Calculated properties

When the (100) surface of TiMoN2 (Pnma) is calculated with DFT-r2SCAN, the workfunction is 3.6 eV. We ran r²SCAN+rVV10 on the (01-18) surface of BiSc3Te2 (R-3m) and found that its workfunction is 3.4 eV. When the (011) surface of CuAu (Imma) is calculated with DFT-r2SCAN, the workfunction is 4.8 eV. We ran DFT-r2SCAN on the orthorhombic TiRhSi (013) surface (Pnma) and found that its workfunction is 4.4 eV. When the triclinic Sr₂FeIrO₆ (001) surface (P1̄) is calculated with DFT-r2SCAN, the workfunction is 3.4 eV. When the (011) surface of Pt5Ge (C2/m) is calculated with DFT-r2SCAN, the workfunction is 5.3 eV. We ran DFT-r2SCAN on the tetragonal NiPdTe (001) surface (P4/nmm) (ISPIN = 1) and found that its workfunction is 4.4 eV. We ran DFT-r2SCAN on the orthorhombic KPtGe₂ (100) surface (Cmcm) and found that its workfunction is 3.3 eV.